Q: What does r2SCAN+rVV10 give for C9H9FN2O [P-1]?
A: The mean Bader basin volume V_Bader of C is 9.5 Å^3, the mean Bader basin volume V_Bader of H is 5.9 Å^3, the mean Bader basin volume V_Bader of O is 17.3 Å^3, the mean Bader basin volume V_Bader of N is 13.1 Å^3 and the mean Bader basin volume V_Bader of F is 14.4 Å^3.

Task: estimate the r2SCAN+rVV10 result for CsKIn2I8 [#148].
Answer: mean Bader basin volume V_Bader of Cs 44.4 Å^3, mean Bader basin volume V_Bader of K 23.1 Å^3, mean Bader basin volume V_Bader of In 21.7 Å^3 and mean Bader basin volume V_Bader of I 55.2 Å^3

Q: What does DFT-r2SCAN give for TaPtCuZn [#216]?
A: The mean Bader basin volume V_Bader of Ta is 13.4 Å^3, the mean Bader basin volume V_Bader of Pt is 20.8 Å^3, the mean Bader basin volume V_Bader of Cu is 12.7 Å^3 and the mean Bader basin volume V_Bader of Zn is 11.7 Å^3.

Q: What does DFT-r2SCAN give for Mg3BiN [#12]?
A: The mean Bader basin volume V_Bader of Mg is 8.6 Å^3, the mean Bader basin volume V_Bader of Bi is 49.5 Å^3 and the mean Bader basin volume V_Bader of N is 21.8 Å^3.

Q: What does DFT-r2SCAN give for BaPtZn4 [#51]?
A: The mean Bader basin volume V_Bader of Ba is 29.2 Å^3, the mean Bader basin volume V_Bader of Pt is 24.9 Å^3 and the mean Bader basin volume V_Bader of Zn is 18.3 Å^3.

Task: estimate the DFT-r2SCAN result for LiLaBe2H8 [#147].
Answer: mean Bader basin volume V_Bader of Li 3.6 Å^3, mean Bader basin volume V_Bader of La 19.9 Å^3, mean Bader basin volume V_Bader of Be 2.1 Å^3 and mean Bader basin volume V_Bader of H 11.2 Å^3

Q: What does DFT-r2SCAN give for Bi3O4At [#123]?
A: The mean Bader basin volume V_Bader of Bi is 19.8 Å^3, the mean Bader basin volume V_Bader of O is 13.8 Å^3 and the mean Bader basin volume V_Bader of At is 43.5 Å^3.

Task: estimate the DFT-r2SCAN result for Sc2Au3Zn [P-3m1].
Answer: mean Bader basin volume V_Bader of Sc 10.5 Å^3, mean Bader basin volume V_Bader of Au 24.6 Å^3 and mean Bader basin volume V_Bader of Zn 14.1 Å^3

Task: estimate the DFT-r2SCAN result for Ba4Au3Ga [#25].
Answer: mean Bader basin volume V_Bader of Ba 31.5 Å^3, mean Bader basin volume V_Bader of Au 37.8 Å^3 and mean Bader basin volume V_Bader of Ga 34.3 Å^3

Task: estimate the DFT-r2SCAN result for Y3TiO5(OH)3 [P21/m].
Answer: mean Bader basin volume V_Bader of Y 12.3 Å^3, mean Bader basin volume V_Bader of Ti 7.5 Å^3, mean Bader basin volume V_Bader of O 14.1 Å^3 and mean Bader basin volume V_Bader of H 2.1 Å^3

Task: estimate the DFT-r2SCAN result for Mg3Zn2Ga4 [#12].
Answer: mean Bader basin volume V_Bader of Mg 6.8 Å^3, mean Bader basin volume V_Bader of Zn 22.2 Å^3 and mean Bader basin volume V_Bader of Ga 24.1 Å^3

Q: What does DFT-r2SCAN give for BaPt2Si2 [#12]?
A: The mean Bader basin volume V_Bader of Ba is 27.6 Å^3, the mean Bader basin volume V_Bader of Pt is 24.6 Å^3 and the mean Bader basin volume V_Bader of Si is 17.8 Å^3.